First-principles data

monoclinic Ga<sub>2</sub>O<sub>3</sub>, substitutional N impurity at the O site (N<sub>O</sub>), O sublattice position coordinated by 3 Ga atoms, mean separation 1.91 Å, total spin magnetization 0 μB (charge state +3), 1 μB (charge state +2), metastable state of the +3 defect by r2SCAN (remark: one charge is never the lowest (negative U); a lower electronic state was found; one charge would lose its carrier to a band; from an extrapolated curve; such barriers missed their lab check, and real ones can be far lower) => classical electron capture barrier at charge +3 from the configuration coordinate diagram 0.70 eV, Marcus barrier for conduction-band electron capture by the +3 charge state 0.96 eV
4H-SiC (P6<sub>3</sub>mc), missing C atom (v<sub>C</sub>), at the k site of C, total magnetic moment 0 μ_B for q = +2 and 1 μ_B for q = +1 by HISS (remark: the carrier changes its orbital on the way; from an extrapolated curve; such barriers missed their lab check, and real ones can be far lower) => classical electron capture barrier at charge +2 from the configuration coordinate diagram 0.49 eV
β-Si3N4 (P63/m), interstitial Si, net spin 1 μB at charge -3 and 0 μB at charge -4, in a metastable form at charge -3 by DD-r2SCAN (remark: an unsure charge correction; such barriers missed their lab check, and real ones can be far lower) => classical electron capture barrier at charge -3 from the configuration coordinate diagram 0.02 eV, Marcus barrier for conduction-band electron capture by the -3 charge state 0.01 eV
Si, complex formed by a substitutional Sb impurity and a monovacancy (Sb<sub>Si</sub>–v<sub>Si</sub>), spin magnetic moments of 0 and 1 μB in charge states +1 and 0, respectively by HSE06 (remark: the spin is unsure; such barriers missed their lab check, and real ones can be far lower) => height of the crossing point above the initial-state minimum in the configuration coordinate diagram, hole capture at q = 0 0.03 eV, E<sub>b</sub> (Marcus), hole capture, q = 0 0.01 eV
α-quartz SiO2 (P3221), Mg on Si's site next to Sn on Si's site, net spin 1 μB at charge +1 and 0 μB at charge 0 by DD-r2SCAN (remark: it has rearranged away from the named sites; the same atoms are lower as another defect; from an extrapolated curve; such barriers missed their lab check, and real ones can be far lower) => height of the crossing point above the initial-state minimum in the configuration coordinate diagram, hole capture at q = 0 0.30 eV
Ga1 In1 O4 Zn1 (P2/m), complex formed by a missing O atom and interstitial H (v<sub>O</sub>–H<sub>i</sub>), ordered-cation cell, O site, neighbours 1 Ga + 3 In, d<sub>avg</sub> = 2.15 Å, M = 0 μB (q = +3), M = 1 μB (q = +2), metastable at q = +2 by HISS (remark: one charge is never the lowest (negative U); the pair isn't bound at some charges; an unsure charge correction; from an extrapolated curve; such barriers missed their lab check, and real ones can be far lower) => classical electron capture barrier at charge +3 from the configuration coordinate diagram 0.01 eV, Marcus barrier for conduction-band electron capture by the +3 charge state 0.02 eV, E<sub>b</sub> (Marcus), hole capture, q = +2 1.36 eV
monoclinic HfO2 (P21/c), As on O's site, on the O site with 3 Hf neighbours at a mean 2.08 Å, net spin 0 μB at charge +3 and 1 μB at charge +2, in a metastable form at charge +3 by HSE06 (remark: it has rearranged away from the named sites; one charge is never the lowest (negative U); the host also self-traps holes; such barriers missed their lab check, and real ones can be far lower) => height of the crossing point above the initial-state minimum in the configuration coordinate diagram, hole capture at q = +2 0.84 eV, E<sub>b</sub> (Marcus), hole capture, q = +2 0.16 eV
C (Fd-3m), monovacancy (v<sub>C</sub>), spin magnetic moments of 0 and 1 μB in charge states +2 and +1, respectively by r2SCAN (remark: one charge would lose its carrier to a band; such barriers missed their lab check, and real ones can be far lower) => height of the crossing point above the initial-state minimum in the configuration coordinate diagram, hole capture at q = +1 0.12 eV, E<sub>b</sub> (Marcus), hole capture, q = +1 0.12 eV
monoclinic ZrO<sub>2</sub> (P2<sub>1</sub>/c), substitutional Os impurity at the Zr site (Os<sub>Zr</sub>), spin magnetic moments of 2 and 3 μB in charge states +2 and +1, respectively by DD-r2SCAN (remark: a lower electronic state was found; the carrier changes its orbital on the way; the host also self-traps holes; from an extrapolated curve; such barriers missed their lab check, and real ones can be far lower) => height of the crossing point above the initial-state minimum in the configuration coordinate diagram, hole capture at q = +1 0.02 eV
Ga1 N1, substitutional Ag impurity at the Ga site (Ag<sub>Ga</sub>), spin magnetic moments of 3 and 2 μB in charge states +1 and 0, respectively by HSE06 (remark: such barriers missed their lab check, and real ones can be far lower) => height of the crossing point above the initial-state minimum in the configuration coordinate diagram, hole capture at q = 0 0.08 eV, E<sub>b</sub> (Marcus), hole capture, q = 0 0.06 eV
sapphire (Al<sub>2</sub>O<sub>3</sub>), substitutional Ir impurity at the Al site (Ir<sub>Al</sub>), spin magnetic moments of 0 and 1 μB in charge states 0 and -1, respectively by DD-r2SCAN (remark: from an extrapolated curve; such barriers missed their lab check, and real ones can be far lower) => classical electron capture barrier at charge 0 from the configuration coordinate diagram 0.12 eV
Al1 N1, substitutional Ru impurity at the Al site (Ru<sub>Al</sub>), spin magnetic moments of 2 and 3 μB in charge states -1 and -2, respectively by HISS (remark: the spin is unsure; a lower electronic state was found; the carrier changes its orbital on the way; such barriers missed their lab check, and real ones can be far lower) => classical electron capture barrier at charge -1 from the configuration coordinate diagram 0.16 eV, Marcus barrier for conduction-band electron capture by the -1 charge state 0.14 eV